Calculated properties

Q: What does PBEsol ΔSCF on r²SCAN+rVV10 geometries give for an S atom (in FS; bonded to F, and to Si of the surface) of reacted SF4 (split into FS (on Si) and 3 × F (on Si)) on bare Si(100) p(2×2) surface with tilted dimers (adsorption density 0.85 nm⁻²) (remark: its lab check passed, but had no case like this; other products may be lower; less sure, as electrons probably drifted into a level that the hole pulls down)?
A: The S 2p3/2 binding energy (referenced to the vacuum level of the adsorbate-free surface, calibrated to one measured line) is 168.02 eV.

Task: estimate the HSE06 ΔSCF on r²SCAN+rVV10 geometries result for an S atom (bonded to H and C, and to Zr of the surface; donating an H bond to O) of intact adsorbed EtSH on hydroxylated monoclinic ZrO$_{2}$ ($\bar{1}$11) facet with 4.5 μ-OH groups per nm² (adsorption density 0.75 nm⁻²) (remark: its lab check passed, but had no case like this; at best metastable, as a reacted form is lower).
Answer: S 2p3/2 binding energy (referenced to the vacuum level of the adsorbate-free surface, calibrated to one measured line) 168.22 eV

Q: What does PBEsol ΔSCF on r²SCAN+rVV10 geometries give for an S atom (bonded to H and C, and to 2 Ru of the surface) of intact adsorbed HexSH on clean Ru(0001) (adsorption density 0.99 nm⁻²) (remark: its lab check passed, but had no case like this; at best metastable, as a reacted form is lower)?
A: The binding energy E$_{b}$ of the sulfur 2p3/2 level with respect to the Fermi energy after calibration to one experimental line is 163.96 eV.

Q: What does HSE06 ΔSCF on r²SCAN+rVV10 geometries give for an S atom (in C2H5S; bonded to C, and to 2 La of the surface; accepting an H bond from O) of the adsorbed product of the step OH* + EtSH → SEt* + H2O on hydroxylated hexagonal La$_{2}$O$_{3}$(0001) surface at a coverage of 10.0 OH nm⁻² (adsorption density 0.83 nm⁻²) (remark: its lab check passed, but had no case like this; one of several forms of this termination; the surface is metastable, as it has a lower form; the product may have lower forms; a little less sure, as it converged slowly)?
A: The S 2p3/2 binding energy (referenced to the vacuum level of the adsorbate-free surface, calibrated to one measured line) is 165.05 eV.

Task: estimate the PBEsol ΔSCF on r²SCAN+rVV10 geometries result for an S atom (in SH; bonded to H, and to Al of the surface) of reacted H2S (split into SH (on Al) and H (on O)) on clean α-Al$_{2}$O$_{3}$(0001) (adsorption density 0.73 nm⁻²) (remark: its lab check passed, but had no case like this; other products may be lower).
Answer: S 2p3/2 binding energy (referenced to the vacuum level of the adsorbate-free surface, calibrated to one measured line) 167.03 eV

Task: estimate the PBEsol ΔSCF on r²SCAN+rVV10 geometries result for an S atom (bonded to H and C, and to Hf of the surface; donating an H bond to O) of intact adsorbed MeSH on OH-terminated m-HfO$_{2}$($\bar{1}$11) (terminal OH: 2.3 nm⁻², bridging OH: 2.3 nm⁻²) (adsorption density 0.76 nm⁻²) (remark: its lab check passed, but had no case like this).
Answer: S 2p3/2 binding energy (referenced to the vacuum level of the adsorbate-free surface, calibrated to one measured line) 168.39 eV

Task: estimate the PBEsol ΔSCF on r²SCAN+rVV10 geometries result for an S atom (in Cl2HHfS; bonded to H and Hf; accepting an H bond from O) of the adsorbed product of the step O-HfCl3* + H2S → O-HfCl2(SH)* + HCl (earlier: HfCl4 binds at O-H and loses Cl as HCl) on (101) surface of α-cristobalite SiO$_{2}$ with a single-silanol density of 4.9 nm⁻² (adsorption density 0.61 nm⁻²) (remark: its lab check passed, but had no case like this; the product may have lower forms).
Answer: S 2p3/2 binding energy (referenced to the vacuum level of the adsorbate-free surface, calibrated to one measured line) 167.99 eV

Task: estimate the r²SCAN ΔSCF on r²SCAN+rVV10 geometries result for an S atom (bonded to 2 C, and to Mo of the surface) of intact adsorbed thiophene on Mo(110) surface with a 1/2 ML (2×1) oxygen overlayer in threefold sites (adsorption density 0.89 nm⁻²) (remark: its lab check passed, but had no case like this).
Answer: binding energy E$_{b}$ of the sulfur 2p3/2 level with respect to the Fermi energy after calibration to one experimental line 164.00 eV

Task: estimate the PBEsol ΔSCF on r²SCAN+rVV10 geometries result for an S atom (bonded to 3 Cu of the surface) of adsorbed atomic S on clean Cu(111) (adsorption density 1.14 nm⁻²).
Answer: binding energy E$_{b}$ of the sulfur 2p3/2 level with respect to the Fermi energy after calibration to one experimental line 160.90 eV

Task: estimate the r²SCAN ΔSCF on r²SCAN+rVV10 geometries result for an S atom (in SH; bonded to H, and to Si of the surface) of reacted H2S (split into SH (on Si) and H (on Si)) on clean NiSi(010) (Pnma setting, b the shortest axis) (adsorption density 0.89 nm⁻²) (remark: its lab check passed, but had no case like this; the thin slab distorts; the surface is metastable, as it has a lower form; other products may be lower).
Answer: binding energy E$_{b}$ of the sulfur 2p3/2 level with respect to the Fermi energy after calibration to one experimental line 162.07 eV

Q: What does RPBE ΔSCF on r²SCAN+rVV10 geometries give for an S atom (in C6H5S; bonded to C, and to 2 Co of the surface) of reacted PhSH (split into C6H5S (on Co) and H (on Co)) on clean Co(0001) (adsorption density 1.19 nm⁻²) (remark: its lab check passed, but had no case like this; other products may be lower)?
A: The binding energy E$_{b}$ of the sulfur 2p3/2 level with respect to the Fermi energy after calibration to one experimental line is 162.33 eV.

Q: What does r²SCAN ΔSCF on r²SCAN+rVV10 geometries give for an S atom (bonded to H and C, and to Ti of the surface) of intact adsorbed MeSH on clean (100)-oriented TiN surface (adsorption density 0.86 nm⁻²) (remark: its lab check passed, but had no case like this)?
A: The binding energy E$_{b}$ of the sulfur 2p3/2 level with respect to the Fermi energy after calibration to one experimental line is 164.39 eV.